Nb2SiC (P63/mmc) by DFT (r2SCAN) => shear modulus 118 GPa, Young's modulus E 299 GPa
KSrN4 (I41/amd) by r2SCAN+rVV10 => magnetic moment 0.00 Bohr magnetons per atom
BaLi2SiS4 (I-42m) by DFT (r2SCAN) => r2SCAN high-frequency relative permittivity 4.31
AlRh3Mg2 (Cmmm) by DFT (r2SCAN) => cell volume per atom 14.1 A^3/atom
Sn5Pt3Nd2 (Cmc21) by DFT (r2SCAN) (remark: 4f moments left out) => magnetic moment 0.00 Bohr magnetons per atom
B1 yttrium nitride by r2SCANh => ε_inf 8.25, minimum optical phonon frequency at q = 0 202 cm^-1, maximum zone-center phonon frequency with LO-TO splitting 578 cm^-1
Ga3RuZr2 (P63/mmc), (20-21) slab by DFT (r2SCAN) => specific surface energy 1.66 J/m²
Zr4Sc5N10 (C2/m) by DFT (r2SCAN) => enthalpy of formation -2.00 eV/atom
ReTb3B7 (Cmcm) by linear response in PBEsol => total EPC strength 0.57
BeZn4S5 (I-4m2) by DD-RSH-CAM with spin-orbit coupling => calculated band-gap energy 4.43 eV
AcBi (Fm-3m), temperature: 300, mass of: Bi, mass: 121.8 by Boltzmann equation in r2SCAN, with Bi's mass set to 121.8 (remark: without scattering by electrons; metallic, and in good metals electrons carry most of the heat; the lattice part leaves out scattering by electrons, so may be too high) => average lattice thermal conductivity at 300 K (BTE, r2SCAN) with the atomic mass of one element changed 10.18 W/mK, maximum directional κ_L at 300 K from the r2SCAN phonon Boltzmann transport equation with one element's mass modified 10.18 W/mK, smallest principal component of the lattice thermal conductivity tensor at 300 K from the Boltzmann transport equation with r²SCAN and a modified mass for one element 10.18 W/mK, r2SCAN BTE isotope-pure κ_ph at T = 300 K, averaged over directions, with one element assigned a different mass 10.18 W/mK, κ_ph,a (300 K, r2SCAN BTE, modified mass for one atomic species) 10.18 W/mK, b-axis lattice thermal conductivity at 300 K (BTE, r2SCAN) with the atomic mass of one element changed 10.18 W/mK
wurtzite MgSe (P63mc) by perturbation theory (r2SCAN) => high-frequency dielectric constant ε_∞ used in the AMSET calculation 4.2
CoCu2SiO5 (C2/m), temperature: 300, grain: 50 by Boltzmann equation in PET-OMat, on a structure that the potential relaxed and DFT didn't => average phonon linewidth-to-frequency ratio at 300 K from the Boltzmann transport equation with a machine-learned interatomic potential 4.67 %, wave-like tunneling fraction of κ_L at 300 K from the Boltzmann transport equation with a machine learning potential 18.63 %, τ_4ph⁻¹/τ_tot⁻¹ for heat-carrying phonons at T = 300 K (machine-learned potential, Boltzmann equation) 17.0 %, thermal-conductivity-weighted median phonon mean free path at 300 K from the BTE with a machine-learning interatomic potential 24.7 nm
In2AgPSe2 (I-4m2) by hybrid DFT (HSE06) => calculated E_g^dir 0.86 eV
Hg2Mg3Se5 (I-4m2) by DFT (r2SCAN) => electron effective mass m* 0.17 mₑ
ZnAlAsSe (Pmm2), (010) surface by DFT (r2SCAN) => specific surface energy 0.57 J/m²
CaLaMgTaO6 (Pc), (001) surface by DFT (r2SCAN) => specific surface energy 1.44 J/m²
BaSrZrSnO6 (F-43m) by r2SCAN+rVV10 => bulk modulus B_0 169 GPa
Ti2PdC (P63/mmc) by DFT (r2SCAN) => electrical resistivity of a square nanowire 8 nm wide at 300 K (r2SCAN, with any SOC correction) 49.1 micro-ohm cm, Drude momentum relaxation time of electrons at 300 K in r2SCAN, with any spin-orbit coupling correction included 8.1 fs, ρ_ph(77 K) from Ziman's formula (r2SCAN, with any SOC correction) 5.38 micro-ohm cm, Drude plasma energy at the r2SCAN level, with any correction for the spin-orbit interaction 3.92 eV, (1/ρ)(dρ/dT) of the phonon-limited resistivity at 300 K in r2SCAN with any SOC correction 0.395 % per K, maximum-to-minimum directional resistivity ratio from r2SCAN with any spin-orbit coupling correction 1.00
In3PTe3 (Pmn21) by r2SCAN+rVV10 => bulk modulus B_0 35 GPa
La4IrSe3 (Cmmm) by r2SCAN+rVV10, for the best-conducting or the mean polarisation (remark: above a zero of ε1 at 1.10 eV that is too damped to count) => energy ħω_pl of the lowest plasma resonance (highest-conductivity or mean polarisation) 11.43 eV
LaPtGa3 (I4mm) by DFT (r2SCAN) => magnetic moment 0.00 Bohr magnetons per atom
BiInTi6 (Pm-3), (221) slab by DFT (r2SCAN) => work function Φ 3.79 eV
InAgTeSe (Cc) by r2SCAN+rVV10 => cell volume per atom 30.4 A^3/atom
V6PdGa (Pm-3), no spin by DFT (r2SCAN) => enthalpy of formation -0.19 eV/atom
Co5MoTi6 (Immm), gap: HSE06, wavelength: 193, period: 100, width: 30, height: 300 by r2SCAN, with independent particles => thin-film refractive index (n) at λ = 193 nm 0.89, k_film(193 nm) 2.34
Ga2SbSe4 (P4/nnc), temperature: 900, bands: hse06, carriers: holes, doping: 19 by AMSET without the carriers' screening of phonons (r2SCAN's bands fitted to HSE06's, with spin-orbit coupling) => AMSET hole drift mobility at T = 900 K 1 cm² V⁻¹ s⁻¹, hole drift mobility along the second-best axis at T = 900 K from AMSET 1 cm² V⁻¹ s⁻¹, polar optical phonon (POP) fraction of intrinsic hole scattering at 900 K 97 %, 1/τ_POP (holes, pure crystal, 900 K) 576.1 per ps, hole mobility at p = 10¹⁹ cm⁻³ and 900 K (AMSET) 1 cm² V⁻¹ s⁻¹, p-type conductivity at p = 10¹⁹ cm⁻³ and 900 K (AMSET) 1 S/cm
Rh6Sr5O18 (Im-3), (110) slab by DFT (r2SCAN) => specific surface energy 0.81 J/m²
Ga2Te3 (Cc) by r2SCAN, of the electrons alone, at long wavelengths => refractive index 3.094, birefringence Δn 0.162
HgCuAgSiSe4 (I-4) by hybrid DFT (HSE06) => calculated band-gap energy 0.86 eV
Cr3Zn3O8 (R-3m) by r2SCAN+U => D_calc 5.50 g/cm3, energy above the convex hull of competing phases 28 meV atom⁻¹, total density of states (TDOS) at E_F 0.28 per eV per atom
MgSeO3 (Pnma) by DFT (r2SCAN) => largest principal value of the r2SCAN BTE lattice thermal conductivity tensor at 300 K 6.28 W/mK